Q: What does DFT-PBEsol give for ScInGaAlN₄ (space group #10)?
A: The maximum phonon frequency at Γ (simulation cell) is 627.3 cm-1 and the E_mix (ref. ScIn₂AlN₄ and ScGa₂AlN₄, both P2/m) is -6.378 meV/atom.

Q: What does DFT-PBE give for the (001) surface plane of rutile (titania) (t_film = 4.4 Å)?
A: The calculated energy gap is 1.38 eV.
Experimentally, bulk TiO2 (rutile, P42/mnm) has a band gap of 3.0 eV (direct).

Q: What does PBE+D3(BJ) give for GaAlIn₂O₆ (space group #8) (remark: doubtful: it includes the strain energy of another functional's geometry)?
A: The E_mix (ref. GaAl₃O₆ and GaIn₃O₆, both Cm) is 51.56 meV/atom.

Q: What does DFT-PBE give for the (110) surface plane of L21 Co₂CrSi (t_film = 4.0 Å)?
A: The total magnetic moment per atom is 0.62 Bohr magnetons per atom.

Task: estimate the DFT-PBE result for a Cl dopant on an O site (Cl_O) in rutile ruthenium oxide (25% Cl doping) (remark: doubtful: the average over energy may be far from the value at the Fermi level itself, and can even change the other way).
Answer: DOS within ~0.4 eV of E_F 0.581 states/eV per atom

Q: What does PW91 give for the (11-20) surface of CdZrCSe (space group P3m1) (8.0 Å film) (remark: doubtful: it includes the strain energy of another functional's geometry)?
A: The γ_surf is -0.15 J m⁻².

Q: What does DFT-PBEsol give for a Cs dopant on a Ba site (Cs_Ba) in HgBa₂CuO₄ (space group #123) (1/8 substitution)?
A: The DOS within ~0.4 eV of E_F is 0.158 states/eV per atom.

Q: What does DFT-r2SCAN give for SrCaZn₄P₄ (space group #12)?
A: The lattice parameter a is 15.60 Å, the unit cell dimension b is 4.049 Å, the cell length c is 7.007 Å, the density ρ is 4.310 g cm⁻³, the mean nearest-neighbour distance is 2.540 Å and the β angle of the conventional unit cell is 116.7 deg.

Task: estimate the DFT-r2SCAN result for an In dopant on a Mg site (In_Mg) (site 1 of 2) in ordered Mg₀.₆Zn₀.₄O (space group #139) (1/15 substitution).
Answer: ΔE_sub 5.02 eV

Q: What does PET-OMat-S (machine-learned potential) give for TiCo6Si2Ge4 (space group P-6m2)?
A: The enthalpy of formation is -0.38 eV atom⁻¹.

Q: What does PET-OMat-S+D3(BJ) (machine-learned potential) give for the (112̄0) surface plane of Be₃ZnS₂Te₂ (space group #160) (t_film = 7.7 Å)?
A: The γ_surf is 0.58 J m⁻².

Task: estimate the EAM (force field) result for the (100) surface plane of Pt₃Au₂Cu (space group #12) (t_film = 17.0 Å).
Answer: γ_surf 1.88 J m⁻²

Task: estimate the DFT-PBEsol result for a neutral vacant Zr site (Va_Zr) in C15 ZrV₂ (space group #227) (24-site supercell).
Answer: DOS within ~0.4 eV of E_F 1.466 states/eV per atom

Q: What does rev-vdW-DF2 give for a Ta dopant on a Ti site (Ta_Ti) (site 3 of 3) in HfTi₃Si₂Ge₂ (space group #6) (16.7% Ta doping) (remark: doubtful: the average over energy may be far from the value at the Fermi level itself, and can even change the other way)?
A: The DOS within ~0.4 eV of E_F is 0.483 states/eV per atom.

Task: estimate the HSE06@PBE result for Hf3S5Te (space group R3).
Answer: calculated energy gap 1.39 eV

Q: What does DFT-PBE give for a P dopant on an O site (P_O) (site 2 of 2) in stannic oxide (space group #65) (6.25% P doping, -2.4% biaxial strain in the (110) plane)?
A: The lattice parameter a is 6.669 Å, the unit cell dimension b is 7.238 Å, the cell length c is 3.165 Å, the ⟨d⟩ from the doped site to its 3 NNs is 2.404 Å and the relative variation of the volume per atom is 4.987 %.

Task: estimate the vdW-DF-C09 result for a sheet of WMoO6 (space group Pm) (2 layers) (remark: doubtful).
Answer: CBM depth below vacuum 7.11 eV

Q: What does DFT (LDA) give for PtCuAl4 (space group P4/mmm) (remark: doubtful: it includes the strain energy of another functional's geometry)?
A: The enthalpy of formation is -0.55 eV atom⁻¹.

Q: What does DFT-PBE give for CuPt (space group P4/mmm)?
A: The V/N is 13.9 Å3/atom.

Q: What does PBEsol+D3(BJ) give for the (101̄0) surface plane of wurtzite zinc(II) selenide (t_film = 14.0 Å)?
A: The ionization energy is 5.72 eV.
Experiment gives ZnSe (F-43m) an ionisation energy of 6.82 eV (vacuum-cleaved surface).

Task: estimate the DFT-PBE result for the (110) surface plane of TiNiCu (space group #107) (t_film = 4.3 Å).
Answer: DOS within ~0.2 eV of E_F 0.857 states/eV per atom

Task: estimate the DFT-r2SCAN result for the (010) surface of VCoSi (space group Pnma) (7.1 Å film) (remark: doubtful: it includes the strain energy of another functional's geometry).
Answer: γ_surf 3.24 J m⁻²

Q: What does PET-OMAD-S (machine-learned potential) give for a Pt dopant on a Pd site (Pt_Pd) in L10 ZnPd (1/16 substitution)?
A: The ΔE_sub is -0.01 eV.

Task: estimate the DFT-PBEsol result for a neutral Mo-on-Nb antisite in NbWMo (space group P3m1) (27-atom cell).
Answer: DOS within ~0.4 eV of E_F 0.495 states/eV per atom